{"compound": "KNaNdNbO5", "space_group": "P4/nmm", "method": "r²SCAN+rVV10", "ΔHf [eV atom⁻¹]": -2.94}
{"compound": "Li2BeSiO4", "space_group": "Pc", "method": "r²SCAN", "depth of the in-gap state of the self-trapped hole [eV]": 2.38, "self-trapping energy EST of a hole [eV]": 0.83}
{"compound": "LiAsSe2", "space_group": "Cc", "system": "(010) surface", "method": "the study of adsorption in HSE06 (starting from r²SCAN+rVV10's structures)", "remark": "at this coverage", "H adsorption energy (HSE06) [eV]": 1.03}
{"compound": "ScRh4Si2(410)", "space_group": "Pnma", "method": "r²SCAN", "workfunction [eV]": 4.57}
{"compound": "bismuth oxyselenide", "space_group": "I4/mmm", "method": "HSE06", "calculated Eg (direct) [eV]": 2.19, "calculated E_gap with SO coupling [eV]": 0.87, "mass density [g/cm^3]": 9.55, "E_hull (compound itself excluded from the hull) [meV per atom]": -29}
{"compound": "Ba2PtGa", "space_group": "R3m", "method": "r²SCAN+rVV10", "G-modulus [GPa]": 5, "modulus of elasticity [GPa]": 14}
{"compound": "Be32OSe31", "space_group": "P-43m", "system": "element: O", "method": "r²SCAN, harmonic", "frequency of the lowest-lying optic mode at the Brillouin-zone centre (r²SCAN, imaginary taken as negative) [cm^-1]": 103, "r2SCAN wavenumber of the highest optical mode at Γ excluding the non-analytical term [cm^-1]": 621, "lowest cell-doubling phonon frequency (r2SCAN, negative if imaginary) [cm^-1]": 64, "largest-magnitude imaginary frequency in the r2SCAN phonon spectrum (shown as negative, 0 if none) [cm^-1]": 0, "highest r2SCAN phonon frequency [cm^-1]": 621, "r²SCAN mean phonon frequency [cm^-1]": 329}
{"compound": "Ga4SnSb2Te", "space_group": "I-42m", "system": "Mg in an interstitial position (Mg(i))", "method": "the study of a defect (r²SCAN+rVV10, against HSE06's band edges)", "E_form (mid-gap Fermi level, growth conditions favoring the defect) [eV]": 2.18, "midgap interstitial formation energy E_form relative to the elemental phase [eV]": 0.95}